formula	space group	case	lab value	method	remark	result
GeTe2	Pa-3	using the PbTe2 cell parameters	-	r2SCAN meta-GGA	-	G_VRH 11.77 GPa; aggregate Young's modulus Y (VRH) 26.63 GPa; C11 30.55 GPa; C12 2.80 GPa; C44 10.54 GPa
SrMnSO6	P312	-	-	HSE06 hybrid DFT	-	C33 173.9 GPa; C44 49.14 GPa; largest single-site spin moment (m_max) 2.709 Bohr magnetons; νH 0.282; speed of sound (longitudinal, polycrystalline) 7.199 km s⁻¹; polycrystalline shear wave velocity 3.965 km s⁻¹
CuPd2Sn	Pmmn	-	-	DFT-LDA	-	average DOS within approximately ±0.2 eV of the Fermi level 0.405 states/eV per atom
FeIY	P-3m1	using the YGaI cell parameters	-	HSE06+D3(BJ)	-	calculated band gap Eg 0.0 eV
Os2Fe4GaSn	Amm2	+2.4% biaxial strain in the (010) plane	-	DFT-LDA	-	average DOS within approximately ±0.2 eV of the Fermi level 1.091 states/eV per atom; spin polarisation near the Fermi level -10.81 %; largest single-site spin moment (m_max) 2.168 Bohr magnetons
C14 TaCo2	P63/mmc	+3% uniaxial strain along [11-20]	unstrained TaCo2 (C14, P63/mmc): a = 4.838, c = 7.835 Å; unstrained TaCo2 (α, MgZn2 type, P63/mmc): density 12.73 g/cm³ (X-ray density, X-ray diffraction)	r2SCAN meta-GGA	-	cell length c 7.651 Å; ρ 13.22 g/cm3; mean nearest-neighbour distance 2.476 Å; shortest Co nearest-neighbour distance 2.345 Å; longest Co–X distance (X = first-shell neighbor) 2.432 Å; mean transverse strain ε_trans -0.796 %
Al5Ni2RhRu2	R-3m	-	-	r2SCAN meta-GGA	-	lattice constant a 4.151 Å; cell length c 25.46 Å; ρ 7.309 g/cm3; mean nearest-neighbour distance 2.507 Å
BaAg2IrF8	P2/m	-	-	DFT-LDA	doubtful: the smearing may have much effect on the result	spin polarisation near the Fermi level -5.81 %; largest single-site spin moment (m_max) 0.147 Bohr magnetons
Mo4CuGeC2	P-6m2	-	-	RPA@r2SCAN	-	ΔHf 0.0 eV atom⁻¹
O6PtSr2Ti	Fm-3m	-	-	r2SCAN meta-GGA	-	median of the optical transition energies 5.574 eV
α-PbO2-type GeO2	-	-	GeO2 (amorphous): optical gap 5.6 eV (absorption edge, fused glass)	DD-RSH-CAM	-	calculated band gap Eg 5.7 eV
AlGa4In2P7	R3m	-	-	DFT (PBEsol)	-	effective mass of electrons 0.11 m0
F2OPu2S	P-4m2	-	-	LDA+U	-	magnetization M 1.7 μB/atom
Al5Cd	Pmma	-	-	DFT (PBEsol)	without LO-TO splitting	highest phonon wavenumber at q = 0 (without LO–TO splitting) 300 cm⁻¹
Cu8Ga	I4/mmm	uniaxial [001] strain of +2%	-	DFT (PBEsol)	-	mean atomic volume 12 Å³/atom
Fe2Ni7	P-62m	-	-	r2SCAN-L	-	average DOS within approximately ±0.2 eV of the Fermi level 0.856 states/eV per atom; spin polarisation near the Fermi level -64.97 %; largest single-site spin moment (m_max) 2.771 Bohr magnetons